Calculated properties

ordered Hg0.25Zn0.75S (P-43m) by r2SCAN+rVV10 => density 5.25 g/cm³, energy above competing phases 27 meV/atom, cohesive energy 3.01 eV/atom
yttrium telluride Y7Te2 (Pnma) by r2SCAN+rVV10 => density 5.19 g/cm³, energy above competing phases 48 meV/atom, cohesive energy 4.61 eV/atom, states at Fermi level 0.51 per eV per atom
Ag16Zn8Si7O32As (P1) by DFT (r2SCAN) => density 5.98 g/cm³, energy above competing phases 33 meV/atom, cohesive energy 4.40 eV/atom, states at Fermi level 0.03 per eV per atom
yttrium aluminum silicide YAlSi (Cmcm) by DFT (r2SCAN) => density 4.07 g/cm³, energy above competing phases -10 meV/atom, cohesive energy 4.79 eV/atom, states at Fermi level 0.28 per eV per atom
Bi2NdO4I (P4/mmm) by DFT (r2SCAN) => density 8.11 g/cm³, energy above competing phases -72 meV/atom
Ba8Pt8CrTe7O48 (P312), no spin by r2SCANh => density 6.63 g/cm³
tin molybdenum oxide SnMoO4 (Cmmm) by DFT (r2SCAN) => density 6.51 g/cm³, energy above competing phases 96 meV/atom, cohesive energy 5.24 eV/atom, states at Fermi level 0.24 per eV per atom
Tb-Ir-Ga compound TbIrGa3 (Pnma) by DFT (r2SCAN) => density 9.99 g/cm³, energy above competing phases 61 meV/atom, states at Fermi level 0.33 per eV per atom